compound  symmetry  case  method  K_0 [GPa]
Pd7Pb  Fm-3m, no. 225  -  EAM (force field)  140
CuCd2ScTe4  I-42m, no. 121  using the CuCd2GaTe4 cell parameters  DFT-HSE06  53
Hg3STe2  Imm2, no. 44  using the Cd3STe2 cell parameters  PET-OMAD-S (machine-learned potential)  48
Pt7Ge  Fm-3m, no. 225  -  PET-OMAD-S (machine-learned potential)  252
HgZn3S3Te  R3m  -  Stillinger-Weber (force field)  96
Ti2Ir3Ru3  P-3m1, no. 164  -  DFT-PBEsol  287
In2NbSbO8  P2  -  CHGNet 0.3.0 (machine-learned potential)  128
C2H6N4Se2  P2_1/c, no. 14  -  rVV10  20
ruthenium tetraphosphide  C222_1, no. 20  -  MACE-MPA-0 (machine-learned potential)  144
double perovskite Cs2CuSbCl6  -  -  DFT-PBEsol  37
W4CoAl3  Cm, no. 8  -  PET-OMat-S (machine-learned potential)  195
Au3PS4  P-43m, no. 215  -  PET-OMAD-S (machine-learned potential)  81
MgPd4Pt4  I4/mmm, no. 139  -  EAM (force field)  225
In4BP5  R3m, no. 160  -  PET-OMAD-S (machine-learned potential)  71
In2MnZnF6  Fm-3m, no. 225  -  DFT-r2SCAN  80
TaCo2Al5  I4/mmm, no. 139  -  DFT-r2SCAN  162